DFT results

Calculations on bilayer GaTe (GaSe-type, parallel) under interlayer sliding AbbA BccB → AbbA CaaC (stacking listed bottom to top, anions in uppercase) with rev-vdW-DF2 (remark: the same calculation in r2SCAN+rVV10 missed its lab check; sensitive to the choice of valence shells) yield a shear DW width (FK model) of 3.83 nm. Calculations on H GB diffusion in fcc Al (along the Σ3(111)[11̄0] STGB) with DFT (PBEsol) (remark: the same calculation in r2SCAN missed its lab check) yield a relative stability of substitutional H (energy above the lowest-energy H state there) of 0.40 eV and a ΔE(H_i) relative to the most stable H state there of 0.00 eV. With HSE06 ΔSCF on r²SCAN+rVV10 geometries, we obtain for an F atom (in F3S, which has no bond to the surface; bonded to S; F-S 1.58 Å) of reacted SF6 (split into F3S (with no bond to the surface), F (on In), F (on As) and F (on Ga)) on clean In₀.₅Ga₀.₅As(110) slab (0.69 nm⁻² coverage) (remark: not checked against measurements; the alloy is an ordered stand-in; other products may be lower; less sure, as electrons probably drifted into a level that the hole pulls down) a F 1s binding energy minus that of F bonded to S in gaseous SF₆ of -2.08 eV. With optB88-vdW//rev-vdW-DF2, we obtain for Al(Me-amd)Cl₂ adsorbed on Al-terminated Ni₂Al₃(101̄1) (Me-amd: N,N'-dimethylacetamidinate) (remark: the same calculation in rev-vdW-DF2 missed its lab check) an adsorption energy E_ads (negative = bound) of -2.84 eV and an E_form (ref. Al(s), CH₄(g), NH₃(g), HCl(g), H₂(g)) of -2.25 eV. With HSE06 ΔSCF on r²SCAN+rVV10 geometries, we obtain for a surface F atom (bonded to 2 Hf, and to Zr of the adsorbate; 0.1 Å above the adsorbate-free surface's top heavy atom) beside intact adsorbed ZrCl4 on fluorinated monoclinic HfO₂(001) surface with 7.6 bridging F atoms per nm² (0.95 nm⁻² coverage) (remark: its lab check passed, but had no case like this; one of several forms of this termination; the surface is metastable, as it has a lower form) a F 1s BE (vs. E_vac of the adsorbate-free surface, one-point calibration to experiment) of 691.19 eV. With r²SCAN on HSE06 geometries, we obtain for the tellurium-gallium pair (Te_{Si}–Ga_{Si}) in diamond cubic Si (space group Fd3̄m) (charge 0, spin 1/2, about C3v symmetry, nucleus: Si with 4 Si at 2.35 to 2.36 Å, 5.77 Å from the atom with the most spin, mean of 3 alike) (remark: the cell is far too small for this state; sensitive to the k-mesh; the isotropic part lacks core polarization) an A_iso(²⁹Si) of -21.5 MHz and a ²⁹Si anisotropic hyperfine parameter b (with A∥ = a + 2b) of -0.23 MHz. With DFT (PBEsol), we obtain for the band of the antisymmetric deformation of CH3 bonded to C (mixed with the umbrella of CH3 bonded to C; the lower in wavenumber of 2 such; one mode per cell) at the reacting site after the step ZnEt2 → ZnEt* + Et* on Ru(0001), with a quarter layer of O in hcp hollows (2×2) (1.0 nm² cell) (remark: such values missed their lab check in r2SCAN+rVV10; the product may have lower forms) a harmonic vibrational frequency of 1265 cm⁻¹. Calculations on gaseous WO2(SiHCl2)Cl with ωB97X-D3(BJ) yield a magnitude of the dipole moment of 1.09 D.